{"compound": "bilayer of one H-WTe2 layer on one polar α-In2Se3-type Ga2S3 layer", "system": "1×1 on 1×1 cells, the polar layer strained to fit, the polar layer's dipole towards H-WTe2, which lies on its fourfold side", "method": "rev-vdW-DF2", "remark": "not checked against measurements", "electric potential of the vacuum above relative to the vacuum below [V]": 1.475}
{"compound": "single-layer ZrSe2 stacked on polar single-layer CuBiP2Se6", "system": "√3×√3 on 1×1 cells, rotated by 30°, the polar layer strained to fit, the polar layer's dipole away from ZrSe2, which lies on its side without the Cu", "method": "optB86b-vdW", "remark": "not checked against measurements", "electric potential of the vacuum above relative to the vacuum below [V]": -0.468}
{"compound": "ML SnS2/ML Al2Se3 vdW heterostructure (Al2Se3 in the polar α-In2Se3 phase)", "system": "1×1 on 1×1 cells, the polar layer strained to fit, the polar layer's dipole away from SnS2, which lies on its sixfold side", "method": "rev-vdW-DF2", "remark": "not checked against measurements", "electric potential of the vacuum above relative to the vacuum below [V]": -1.906}
{"compound": "ML ZrSe2/ML Ga2Se3 vdW heterostructure (Ga2Se3 in the polar α-In2Se3 phase)", "system": "1×1 on 1×1 cells, the polar layer strained to fit, the polar layer's dipole towards ZrSe2, which lies on its fourfold side", "method": "r²SCAN+rVV10", "remark": "not checked against measurements; rough, as the gap is nearly or fully closed", "electric potential of the vacuum above relative to the vacuum below [V]": 1.187}